{"compound": "La4Bi2N2Se", "space_group": "C2/m", "method": "r2SCAN+rVV10", "mean interband ε2 from 800 to 2500 nm": 3.1}
{"compound": "CoPuF6", "space_group": "R-3, No. 148", "method": "r2SCAN+U", "hole mass (in the ab plane) [m_e]": 18, "hole mass (along c) [m_e]": 10}
{"compound": "WRh4Ir2Pt2", "space_group": "C2/m, No. 12", "method": "DFT-r2SCAN", "elastic constant (C11) [GPa]": 465, "elastic constant (C12) [GPa]": 224, "elastic constant (C13) [GPa]": 203, "elastic constant (C22) [GPa]": 470, "elastic constant (C23) [GPa]": 217, "elastic constant (C33) [GPa]": 464}
{"compound": "Ca2SnBi5", "space_group": "Cmmm", "method": "r2SCAN+rVV10", "mean Bader charge (Ca) [e]": 1.37, "mean Bader charge (Sn) [e]": -0.31, "mean Bader charge (Bi) [e]": -0.48}